{"compound": "La4N2Te2S", "space_group": "C2/m", "method": "HSE", "calculated least direct gap [eV]": 1.22, "calculated band gap with spin-orbit coupling [eV]": 1.10, "calculated least direct gap with spin-orbit coupling [eV]": 1.10}
{"compound": "L12 Pt₃Mn", "method": "r²SCAN", "interband ε2 (0.5 eV)": 40, "interband ε2 (0.75 eV)": 44, "interband ε2 (1 eV)": 34, "interband ε2 (1.25 eV)": 33, "interband ε2 (1.5 eV)": 26, "interband ε2 (2 eV)": 21}
{"compound": "NaCu2F6", "space_group": "C2/m", "method": "r²SCAN", "energy of formation [eV/atom]": -2.06}
{"compound": "AuK₄O₄", "space_group": "#87", "method": "r²SCAN", "other spins edge below the valence band top [eV]": 0.18, "other spins edge above the conduction band bottom [eV]": 2.74}